DFT results

The (110) surface of Ti3Bi [Pm-3n] (ending in Bi over Ti) was studied in r²SCAN, where its work function equals 4.3 eV.
The magnesium-silicon pair (Mg<sub>Al</sub>–Si<sub>Al</sub>) in alpha-alumina was studied in r²SCAN (remark: some electrons of Mg_Al–Si_Al(-4) may be the host's own; some electrons of Si_Al(-3) may be the host's own), where its binding energy (positive if they attract) (Mg_Al(-1) + Si_Al(-3) → Mg_Al–Si_Al(-4)) equals -0.60 eV.
A random solid solution of Mg(Ta<sub>0.643</sub>Bi<sub>0.357</sub>)<sub>2</sub>O<sub>6</sub> [P4<sub>2</sub>/mnm] was studied in HSE, where its theoretical band gap with spin-orbit coupling equals 2.68 eV.
Hydrogen hopping between interstitial positions in indium phosphide (q = +1) was studied in CCSD(T) embedded in RPA+, where its migration barrier (in all three dimensions) equals 1.01 eV.
A strontium-site vacancy in calcium ferrite-type strontium indate was studied in r2SCAN with HSE06 band edges (remark: further charges may be stable), where its zero phonon line (electron capture at charge -1) equals 2.28 eV, its relaxation energy (electron capture at charge -1) equals 0.94 eV, its mean phonon energy (electron capture at charge -1) equals 48 meV, its lower bound on the Huang Rhys factor (electron capture at charge -1) equals 19.8, its classical barrier to nonradiative capture (electron capture at charge -1) equals 0.47 eV and its emission peak if radiative (electron capture at charge -1) equals 1.34 eV.
Ba on Y's site in cubic Y2O3 [Ia-3] (site 8a at 0 0 0) was studied in HSE (remark: further charges may be stable), where its transition level above valence band (+1/0) equals 0.18 eV, its transition level below conduction band (+1/0) equals 5.48 eV, its transition level above valence band (0/-1) equals 0.78 eV and its transition level below conduction band (0/-1) equals 4.87 eV.
Within r2SCAN with HSE06 band edges, a magnesium atom occupying a neodymium lattice site in alpha-neodymium metaborate (at the chemical potential limit most favorable to the defect) (remark: further charges may be stable) is found to have a formation energy with Fermi level at valence band top (charge 0) of 2.93 eV and a formation energy with Fermi level at valence band top (charge -1) of 4.64 eV.
A chlorine atom occupying an oxygen lattice site in C<sub>18</sub>H<sub>15</sub>CrNO<sub>3</sub> [P-1] (2i Wyckoff site with reduced coordinates (0.41, 0.1, 0.03)) was studied in r2SCAN+rVV10 with HSE06 band edges, where its emission width at 300 K (electron capture at charge +1) equals 0.61 eV.
Within r2SCAN+rVV10, a random solid solution of ZnSnAsP [I-42d] is found to have a formation energy of -0.3 eV/atom.
A Schottky pair in LiH (rock-salt) was studied in RPA+ on r2SCAN's orbitals, where its formation energy (far apart and fully charged) equals 1.89 eV.
HgNpCl<sub>5</sub> [P-1] was studied in r2SCAN+rVV10, where its layer spacing in the crystal equals 5.27 Å and its shortest contact between layers equals 3.02 Å.
Within r2SCAN with HSE06 band edges, Mg on Li's site in Li3NbO4 [I-43m] (remark: further charges may be stable) is found to have an emission width at 300 K (hole capture at charge 0) of 0.70 eV.